DFT results

| crystal | system | method | remark | ΔEr for non-interacting reactants going to non-interacting products [eV] |
|---|---|---|---|---|
| bare Ru(0001) | reaction [C2H5O]* + HfCp(NMe2)3 → NMe2* + [C2H5O]Hf(C5H5)(NMe2)2 (HfCp(NMe2)3 = (cyclopentadienyl)tris(dimethylamido)hafnium) at a full inhibitor layer of ethanol (bound by EtOH → C2H5O* + ½ H2; 5.7 per nm²), less one molecule per cell,, 1.57 nm² cell | rev-vdW-DF2//r²SCAN+rVV10 | not checked against measurements; the separated products may be too high | 0.29 |